DFT results

Crystal, Symmetry, System, Functional, DOS within ~0.2 eV of EF [states/eV per atom]
strontium iridium silicide SrIr2Si2, -, "thin film exposing the (100) face, about 8 Å thick (on the ordered crystal's own axes), with Co for the outermost Ir", PBEsol, 0.663
Pd2NiSb6, P-31m, "(10-10) surface, 11.4 Å film", r2SCAN+rVV10, 0.530